Y on Al's site next to interstitial N in wurtzite AlN (space group P63mc) (charge +2, spin 1/2, about C1 symmetry, nucleus: N with 1 N at 1.19 Å, 2 Al at 1.96 to 2.00 Å and 1 Y at 2.42 Å, part of the defect, 1.19 Å from the atom with the most spin) was studied in r²SCAN on HSE06 geometries (remark: in a test radical the isotropic part was over 25% off the all-electron value), where its ¹⁴N isotropic hyperfine coupling constant equals 8.68 MHz and its axial part b of the ¹⁴N hyperfine interaction (A∥ = a_iso + 2b) equals 16.5 MHz.